* Pb3Ni2Se5 (lead nickel selenide) (Cmmm): HSE06 calculated electronic band gap 0.0 eV
* intermetallic TaW2Mo5 (P42/mmc): HSE06 calculated electronic band gap 0.0 eV
* sodium yttrium oxide (R-3m): HSE06 (remark: doubtful: two programs disagree under PBEsol) calculated electronic band gap 6.0 eV
* BaCuF2O2Sr (Cmcm): LDA+U calculated electronic band gap 0.0 eV
* MgCo2AsP (Fmm2), I4mm order: HSE06 calculated electronic band gap 0.0 eV
* Al5N3PSb (R3m): OFR2 calculated electronic band gap 0.0 eV
* PbN3Br (P21/m), on the lattice of PbN3Cl: r2SCANh calculated electronic band gap 3.7 eV
* intermetallic TaCrPt6 (P-6m2): r2SCAN calculated electronic band gap 0.0 eV
* intermetallic CaIrIn2 (Cmcm): r2SCAN calculated electronic band gap 0.0 eV
* Cs2InBiI6 (Fm-3m), +1.5% biaxial strain in the (111) plane: LDA calculated electronic band gap 0.0 eV
* CsNa2As (cesium sodium arsenide) (Fm-3m): TASK calculated electronic band gap 2.5 eV
* ZnRhTe (zinc rhodium telluride) (F-43m): LAK calculated electronic band gap 0.0 eV
* dialuminum triselenide (Pna21), pressure: 3 GPa: SCAN calculated electronic band gap 1.4 eV; vs experiment: Al2Se3 (α) at ambient pressure: band gap 3.1 eV
* BiNNiO (P4/nmm), pressure: 3 GPa: HSE06 calculated electronic band gap 0.0 eV
* aluminium oxide (Pnma): HSE06 calculated electronic band gap 5.3 eV; vs experiment: Al2O3 (sapphire, R-3c): band gap 9.0 eV (300 K)
* SeSr4Te3 (Cmmm): GLLB-SC calculated electronic band gap 3.5 eV
* HgHfO3 (mercury hafnium oxide) (R-3), pressure: 6 GPa: PBEsol calculated electronic band gap 1.7 eV
* AgNaSiTe4Zn (I-4): PBEsol calculated electronic band gap 0.3 eV
* intermetallic CrIr7 (Fm-3m): PBEsol calculated electronic band gap 0.0 eV
* CsNa2OSe3Ta (Cm): evGW0@r2SCAN calculated electronic band gap 4.8 eV
* intermetallic Fe5Al3 (Cmmm), +0.75% [001] uniaxial strain: HSE06 calculated electronic band gap 0.0 eV
* sodium lanthanum titanate (P4/mmm): rev-vdW-DF2 calculated electronic band gap 1.9 eV
* Sr2SnSb2 (strontium tin antimonide) (Immm): vdW-DF3-opt1 calculated electronic band gap 0.0 eV
* Al2C2N3V3 (R3m), ε_biax = -2% in the (10-10) plane: PBEsol calculated electronic band gap 0.0 eV
* HgInAs (mercury indium arsenide) (C2/m), +1.2% [001] uniaxial strain: LDA calculated electronic band gap 0.0 eV
* AlN (Fm-3m), -1% uniaxial strain along [110]: WC calculated electronic band gap 4.7 eV; vs experiment: unstrained AlN (phase not stated): band gap 6.28 eV (5 K, direct, optical absorption)
* In5BP3Sb3 (P3m1): M06-SX calculated electronic band gap 0.0 eV
* BaBi4Pb4S2Sr3 (Amm2): HSE06 calculated electronic band gap 0.2 eV
* HgPb2S2Te (Cm): HSE06 calculated electronic band gap 0.8 eV
* intermetallic Rh4PdNi (Amm2), in the unit cell of Co4PdNi: PBEsol calculated electronic band gap 0.0 eV
* magnesium carbodiimide (R-3m), ε_biax = -0.5% in the (11-20) plane: M06-SX calculated electronic band gap 5.7 eV
* intermetallic Ru4NiAl5 (C2/m), in the unit cell of Ru4NiSi5: LDA (VWN) calculated electronic band gap 0.0 eV